An O atom (in O2; bonded to O, and to 2 Pd of the surface) of reacted O3 (split into O2 (on Pd) and O (on Pd)) on bare Pd(111) (coverage 0.95 per nm²) was studied in r²SCAN+rVV10 (remark: other products may be lower), where its d_O-O equals 1.35 Å, its minimum O–Pd bond distance to the substrate equals 2.11 Å, its longest O–Pd(surf) bond length equals 2.15 Å and its perpendicular height above the outermost heavy atom of the adsorbate-free substrate equals 1.6 Å.